DFT results

[DFT-PBE] RaTh2Au2Si4 (P-6m2): crystal density = 9.27 g cm⁻³, cohesive energy = 4.92 eV per atom, total DOS at the Fermi energy = 0.30 per eV per atom
[DFT-r2SCAN] Pt2PdSi (I4/mcm): crystal density = 14.86 g cm⁻³, formation energy with respect to competing phases = 80 meV atom⁻¹, cohesive energy = 5.55 eV per atom, total DOS at the Fermi energy = 0.19 per eV per atom
[DFT-r2SCAN] NiPdAs (P-62m): crystal density = 9.64 g cm⁻³, formation energy with respect to competing phases = 27 meV atom⁻¹, cohesive energy = 4.18 eV per atom, total DOS at the Fermi energy = 0.62 per eV per atom; vs observed: NiPdAs (majakite): density = 10.42 g/cm³ (X-ray density)
[DFT-r2SCAN] Ra2BaZrO5 (P4mm): crystal density = 7.42 g cm⁻³, formation energy with respect to competing phases = 14 meV atom⁻¹, cohesive energy = 5.90 eV per atom
[DFT-r2SCAN] Li3VO4 (lithium orthovanadate) (Pmn2_1): crystal density = 2.68 g cm⁻³, formation energy with respect to competing phases = -155 meV atom⁻¹, cohesive energy = 5.14 eV per atom
[r2SCAN+rVV10] Cs2S3 (dicesium trisulfide) (Cmc2_1): crystal density = 3.60 g cm⁻³, formation energy with respect to competing phases = -38 meV atom⁻¹, cohesive energy = 3.18 eV per atom; vs observed: density = 3.47 g/cm³
[DFT-r2SCAN] CrFeB2 (Amm2): crystal density = 6.54 g cm⁻³, formation energy with respect to competing phases = -3 meV atom⁻¹, cohesive energy = 5.48 eV per atom, total DOS at the Fermi energy = 0.33 per eV per atom
[r2SCAN+rVV10] zinc-blende CuCl (F-43m): crystal density = 4.36 g cm⁻³, cohesive energy = 3.30 eV per atom; vs observed: density = 4.14 g/cm³ (γ, zincblende), cohesive energy = 143 kcal/mol
[DFT-r2SCAN] Ni3Ga4Ge3 (Im-3m): crystal density = 7.51 g cm⁻³, cohesive energy = 3.80 eV per atom, total DOS at the Fermi energy = 0.511 per eV per atom
[DFT-r2SCAN] stillwellite-type calcium borophosphate: crystal density = 3.16 g cm⁻³, formation energy with respect to competing phases = -7 meV atom⁻¹, cohesive energy = 6.11 eV per atom; vs observed: density = 3.106 g/cm³ (hexagonal)
[DFT-r2SCAN] LuAcPt (I4/mmm): crystal density = 11.83 g cm⁻³, formation energy with respect to competing phases = 63 meV atom⁻¹, cohesive energy = 5.42 eV per atom, total DOS at the Fermi energy = 0.86 per eV per atom
[DFT-r2SCAN] HoIrGa (Pnma): crystal density = 12.70 g cm⁻³, formation energy with respect to competing phases = -27 meV atom⁻¹, total DOS at the Fermi energy = 0.51 per eV per atom
[r2SCAN+rVV10] ZnMoO4 (P2/c): crystal density = 5.79 g cm⁻³, formation energy with respect to competing phases = -60 meV atom⁻¹, cohesive energy = 5.21 eV per atom; vs observed: ZnMoO4 (P-1): density = 4.34 g/cm³
[DFT-r2SCAN] Sm3Lu6Pd6H (R3), no spin: crystal density = 10.07 g cm⁻³, total DOS at the Fermi energy = 0.87 per eV per atom
[DFT-r2SCAN] YOsSi (P4/nmm): crystal density = 8.77 g cm⁻³, formation energy with respect to competing phases = 35 meV atom⁻¹, cohesive energy = 6.34 eV per atom, total DOS at the Fermi energy = 0.64 per eV per atom
[DFT-r2SCAN] Ca2La2SnO7 (P2_1): crystal density = 5.46 g cm⁻³, formation energy with respect to competing phases = 73 meV atom⁻¹, cohesive energy = 6.00 eV per atom
[DFT-r2SCAN] Ba3Rh7B6 (F222): crystal density = 8.13 g cm⁻³, formation energy with respect to competing phases = 32 meV atom⁻¹, cohesive energy = 5.60 eV per atom, total DOS at the Fermi energy = 0.36 per eV per atom
[r2SCAN+rVV10] CaSiSe3 (P2_1/c): crystal density = 3.80 g cm⁻³, cohesive energy = 4.20 eV per atom
[DFT-r2SCAN] Ni2Pa3B2N3 (I4/mmm): crystal density = 11.73 g cm⁻³, formation energy with respect to competing phases = 9 meV atom⁻¹, cohesive energy = 6.76 eV per atom, total DOS at the Fermi energy = 0.46 per eV per atom
[DFT-r2SCAN] AgTaF6 (silver hexafluorotantalate) (P4_2/mcm): crystal density = 5.69 g cm⁻³, formation energy with respect to competing phases = -41 meV atom⁻¹, cohesive energy = 4.98 eV per atom
[DFT-r2SCAN] CaMg2PdSi (I4/mmm): crystal density = 3.65 g cm⁻³, formation energy with respect to competing phases = 70 meV atom⁻¹, cohesive energy = 3.38 eV per atom, total DOS at the Fermi energy = 0.35 per eV per atom
[DFT-r2SCAN] PtAg (Fd-3m): crystal density = 15.73 g cm⁻³, cohesive energy = 4.34 eV per atom, total DOS at the Fermi energy = 0.531 per eV per atom
[r2SCAN+rVV10] Cd2Nb2O7 (Fd-3m): crystal density = 6.25 g cm⁻³, formation energy with respect to competing phases = 13 meV atom⁻¹, cohesive energy = 5.68 eV per atom; vs observed: density = 6.28 g/cm³ (cubic, 298 K)
[DFT-r2SCAN] ThSn3N (P4/nmm), spin polarisation off: crystal density = 7.74 g cm⁻³, cohesive energy = 4.80 eV per atom, total DOS at the Fermi energy = 0.246 per eV per atom
[DFT-r2SCAN] SrRu2Si2 (I4/mmm): crystal density = 6.26 g cm⁻³, cohesive energy = 5.48 eV per atom, total DOS at the Fermi energy = 0.36 per eV per atom
[DFT-PBE] LaCoSi (P4/nmm): crystal density = 6.23 g cm⁻³, formation energy with respect to competing phases = -72 meV atom⁻¹, cohesive energy = 5.29 eV per atom, total DOS at the Fermi energy = 0.45 per eV per atom
[DFT-r2SCAN] LaNiC2 (lanthanum nickel carbide) (Amm2): crystal density = 6.61 g cm⁻³, formation energy with respect to competing phases = -37 meV atom⁻¹, cohesive energy = 6.30 eV per atom, total DOS at the Fermi energy = 0.51 per eV per atom
[DFT-PBE] BaPtGe (P2_13): crystal density = 8.41 g cm⁻³, formation energy with respect to competing phases = -180 meV atom⁻¹, cohesive energy = 4.63 eV per atom, total DOS at the Fermi energy = 0.22 per eV per atom
[DFT-PBE] ScO (Fm-3m): crystal density = 4.53 g cm⁻³, formation energy with respect to competing phases = 73 meV atom⁻¹, cohesive energy = 6.50 eV per atom, total DOS at the Fermi energy = 0.47 per eV per atom
[r2SCAN+U] BiCo3O6 (P1): crystal density = 7.19 g cm⁻³, formation energy with respect to competing phases = 158 meV atom⁻¹
[r2SCAN+rVV10] LaAuSb2 (P4/nmm): crystal density = 9.23 g cm⁻³, formation energy with respect to competing phases = 30 meV atom⁻¹, cohesive energy = 4.28 eV per atom, total DOS at the Fermi energy = 0.24 per eV per atom
[r2SCAN+rVV10] PIBr4 (R-3m): crystal density = 3.41 g cm⁻³, formation energy with respect to competing phases = 58 meV atom⁻¹, cohesive energy = 2.07 eV per atom